Task: estimate the HSE06-D3(BJ)//r2SCAN+rVV10 result for Mo(C6H6)2 adsorbed on a full inhibitor layer of acetylacetone (enol) (bound by Hacac + NH2* → C5H7O2* + NH3; 3.4 per nm²) on a-Si3N4 with an areal density of 4.3 per nm² for NH2 and 4.3 per nm² for NH (1.16 nm² cell) (remark: not checked against measurements; a structure isn't fully relaxed; one patch of a glass that a learned potential made; the slab has a lower form).
Answer: molecular adsorption energy, E(surface + molecule) − E(surface) − E(molecule) -0.63 eV

Q: What does r2SCAN+rVV10 give for MoCl5 adsorbed on a full inhibitor layer of FC6H4NH2 (bound by FC6H4NH2 → C6H5NF* + ½ H2; 2.7 per nm²) on bare W(110) (1.48 nm² cell) (remark: not checked against measurements; it binds more strongly between the inhibitors; the adsorbed precursor is ionized, so this holds only at about one per cell)?
A: The molecular adsorption energy, E(surface + molecule) − E(surface) − E(molecule) is -1.82 eV.

Task: estimate the optB88-vdW//r2SCAN+rVV10 result for tetrakis(dimethylamido)hafnium adsorbed on a full inhibitor layer of (3-aminopropyl)triethoxysilane (bound by APTES + H* → SiC7H18NO2* + C2H6O; 1.7 per nm²), less one molecule per cell, on amorphous HfO2 with 6.7 OH per nm² (1.19 nm² cell) (remark: not checked against measurements; one patch of a glass that a learned potential made; the reference layer relaxed to a lower form).
Answer: molecular adsorption energy, E(surface + molecule) − E(surface) − E(molecule) -1.63 eV

Task: estimate the optB88-vdW//r2SCAN+rVV10 result for (1,3-cyclohexadiene)(p-cymene)ruthenium adsorbed on a full inhibitor layer of bis(dimethylamino)dimethylsilane (bound by SiMe2(NMe2)2 → SiC4H12N* + C2H6N*; 1.1 per nm²), less one molecule per cell, on clean TiN (100) facet (1.78 nm² cell) (remark: not checked against measurements).
Answer: molecular adsorption energy, E(surface + molecule) − E(surface) − E(molecule) -1.49 eV

Q: What does rev-vdW-DF2//r2SCAN+rVV10 give for tricarbonyl(trimethylenemethane)ruthenium adsorbed on a full inhibitor layer of (dimethylamino)trimethylsilane (bound by SiMe3(NMe2) + H* → SiC3H9* + C2H7N; 2.5 per nm²) on α-cristobalite SiO2(101) with 4.9 single silanols per nm² (1.63 nm² cell) (remark: not checked against measurements)?
A: The molecular adsorption energy, E(surface + molecule) − E(surface) − E(molecule) is -0.40 eV.

Q: What does rev-vdW-DF2//r2SCAN+rVV10 give for HfCl4 adsorbed on a full inhibitor layer of 1-octanethiol (bound by OctSH → C8H17S* + ½ H2; 5.7 per nm²) on bare Ru(0001) slab (1.57 nm² cell) (remark: not checked against measurements)?
A: The molecular adsorption energy, E(surface + molecule) − E(surface) − E(molecule) is -0.26 eV.

Q: What does rev-vdW-DF2//r2SCAN+rVV10 give for tricarbonyl(trimethylenemethane)ruthenium adsorbed on a full inhibitor layer of imidazole (bound by imidazole → C3H3N2* + ½ H2; 6.1 per nm²), less one molecule per cell, on bare Cu(111) (1.48 nm² cell) (remark: not checked against measurements)?
A: The molecular adsorption energy, E(surface + molecule) − E(surface) − E(molecule) is -0.47 eV.

Q: What does ωB97M-V//r2SCAN+rVV10 give for HfCl4 adsorbed on a full inhibitor layer of butanethiol (bound by BuSH + NH2* → C4H9S* + NH3; 3.4 per nm²), less one molecule per cell, on Si(100)-(2×1) surface with one NH2 and one H per dimer and all NH2 groups aligned on one side of the row (1.18 nm² cell) (remark: not checked against measurements)?
A: The molecular adsorption energy, E(surface + molecule) − E(surface) − E(molecule) is -1.64 eV.

Task: estimate the RPBE//r2SCAN+rVV10 result for MoOCl4 adsorbed on Mo(110)-(2×1)-O (0.5 ML, threefold hollow sites) (1.12 nm² cell) (remark: not checked against measurements; a lower, reacted state exists; a structure isn't fully relaxed; includes a rearrangement of the surface).
Answer: molecular adsorption energy, E(surface + molecule) − E(surface) − E(molecule) 0.01 eV